Calculated properties

monoclinic AgBi2S3Cl (space group P2_1/m), (010) face, 6.0 Å film by LAK => conduction band minimum below the vacuum level 4.29 eV
trigonal Tl2LiMnH6 (space group P-3m1) by DFT-PBEsol => second-order elastic constant C13 11.29 GPa, second-order elastic constant C33 66.61 GPa, second-order elastic constant C44 6.26 GPa, maximum atom-resolved spin moment 1.668 μ_B, Poisson's ratio (Voigt–Reuss–Hill average) 0.304, longitudinal sound velocity vl (polycrystalline) 2.225 km s⁻¹
hexagonal ordered Ta0.5Nb0.5Co2 (space group P-6m2), neutral Nb-site vacancy, 36-atom cell by DFT-PBEsol => density of electronic states g(E) within roughly 0.4 eV on either side of the Fermi level 1.372 states/eV per atom, near-EF spin polarization -8.59 %, net spin magnetic moment per cell 9.775 μ_B, maximum atom-resolved spin moment 0.642 μ_B
orthorhombic Ta5Pd (space group Cmmm), (010) face, 13.5 Å film by DFT-PBEsol => density of electronic states g(E) within roughly 0.2 eV on either side of the Fermi level 1.086 states/eV per atom
MnPdTe4, slab cut parallel to the (010) plane, about 8 Å thick ({11-20} on the underlying hexagonal axes), with Ni for the outermost Mn by DFT-r2SCAN (remark: doubtful) => density of electronic states g(E) within roughly 0.2 eV on either side of the Fermi level 0.519 states/eV per atom
tetragonal CaAuCuGe2 (space group I-4m2), (100) face, 6.3 Å film by DFT-r2SCAN => γ_surf 1.00 J/m^2
rhombohedral Co5Pt2Ni (space group R3m) by EAM (force field) => second-order elastic constant C44 58.40 GPa, Poisson's ratio (Voigt–Reuss–Hill average) 0.358
tetragonal Ni9ZnSb2 (space group P4/mmm), Sn atom occupying a Zn lattice site, 1 in 4 by DFT-r2SCAN => density of electronic states g(E) within roughly 0.4 eV on either side of the Fermi level 0.643 states/eV per atom, near-EF spin polarization -11.29 %, maximum atom-resolved spin moment 0.244 μ_B